First-principles data

We ran PBEsol on HSE06 geometries on Ge on Al's site next to a vacancy of N in wurtzite AlN (P63mc) (charge +1, spin 1/2, about Cs symmetry, nucleus: Al with 3 N at 1.86 to 1.87 Å, 3.14 Å from the atom with the most spin) (remark: the isotropic part lacks core polarization) and found that its isotropic hyperfine parameter a for ²⁷Al is 78.6 MHz and its ²⁷Al dipolar hyperfine coupling b (A∥ = a_iso + 2b) is 8.48 MHz.

We ran PBEsol on HSE06 geometries on hydrogen in an interstitial position adjacent to substitutional gallium on the aluminum site (H_i–Ga_Al) in corundum (Al2O3) (charge 0, spin 1/2, about C3 symmetry, nucleus: Al with 6 O at 1.85 to 1.99 Å, 2.79 Å from the atom with the most spin, mean of 6 alike) (remark: this charge is never the stable one; the isotropic part lacks core polarization) and found that its isotropic hyperfine parameter a for ²⁷Al is -2.95 MHz and its ²⁷Al dipolar hyperfine coupling b (A∥ = a_iso + 2b) is 0.61 MHz.